Crystal & Case & Functional & Remark & Shortest Cl–Ru bond length to the surface [Å] & Largest Cl(adsorbate)–Ru(surface) bond distance [Å] & Vertical position with respect to the top non-H surface atom prior to adsorption [Å] \\
\hline
bare Ru(0001) & Cl atom (bonded to 3 Ru of the surface; one of 3 alike) of the adsorbed product of the step TiCl2* → TiCl* + Cl* (earlier: TiCl4 dissociates at its bond to Cl, then the fragment gives Cl to the face), coverage 0.99 per nm² & r2SCAN+rVV10 & the product may have lower forms & 2.46 & 2.49 & 1.9 \\